First-principles data

formula  system  theory  remark  shift of the vacuum level from the unmodified surface (against the potential deep in the slab) [eV]
initially bare monoclinic HfO₂ (-111) surface after exchanging 1.5 O nm⁻² for 2 F apiece  1.31 nm² supercell  r2SCAN+rVV10  -  0.11
initially bare Ge(100), with buckled dimers (p(2×2)), after adsorbing 9.4 F per nm²  1.28 nm² cell  HSE06//r2SCAN+rVV10  a rebuilt layer, which a real surface needn't reach; r2SCAN+rVV10 missed its lab check on level shifts  2.52
HF/GaAs(110) (0.7 molecules nm⁻² adsorbed on the clean surface)  1.35 nm² supercell  rev-vdW-DF2//r2SCAN+rVV10  r2SCAN+rVV10 missed its lab check on level shifts  0.21
F/InP(110) with 16.3 F atoms nm⁻² adsorbed on the originally clean surface  1.47 nm² supercell  HSE06//r2SCAN+rVV10  a rebuilt layer, which a real surface needn't reach; r2SCAN+rVV10 missed its lab check on level shifts  0.63
silicon (111) surface, initially bare with a (2×2) adatom and rest-atom structure, with 15.6 × 10¹⁴ H atoms/cm² adsorbed  1.53 nm² supercell  r2SCAN+rVV10  a rebuilt layer, which a real surface needn't reach; this method missed its lab check on level shifts  -0.20
initially bare anatase TiO2(101), after replacing 1.7 O per nm² by S  1.16 nm² supercell  rev-vdW-DF2//r2SCAN+rVV10  -  0.28
α-quartz SiO₂(0001) after exchange of 1.4 O/nm² for F at a F:O ratio of 2:1, starting from the bare siloxane termination  1.44 nm² supercell  rev-vdW-DF2//r2SCAN+rVV10  -  0.13
hydroxylated wurtzite ZnO(0001), with 5.6 bridging OH per nm², after replacing 3.7 OH per nm² by Cl  1.08 nm² cell  RPBE//r2SCAN+rVV10  the polar slab has an unscreened field  2.25
Cl/AlN(10-10) with 2.2 Cl atoms nm⁻² adsorbed on the originally clean surface  0.93 nm² supercell  r2SCAN+rVV10  -  0.58
initially bare amorphous InGaZnO4, after replacing 7.7 O per nm² by 2 Cl each  1.16 nm² cell  HSE06//r2SCAN+rVV10  a rebuilt layer, which a real surface needn't reach; one patch of a glass that a learned potential made  1.51
surface-hydroxylated hexagonal La₂O₃(0001) with a rearranged, OH-bearing structure, after adsorption of 5.0 × 10¹⁴ HCl molecules/cm²  1.20 nm² supercell  rev-vdW-DF2//r2SCAN+rVV10  a rebuilt layer, which a real surface needn't reach  2.96
monolayer MoS2, after replacing 1.4 S per nm² by Cl  1.40 nm² cell  r2SCAN+rVV10  -  -0.09